First-principles data

PET-OMat-S (machine-learned potential) predicts that a neutral Se-on-S antisite (site 2 of 7) in NbW3S7Se (P3m1) (36-atom cell, from the pure elements) (remark: doubtful: it includes the strain energy of another functional's geometry) has an E_form of 0.43 eV.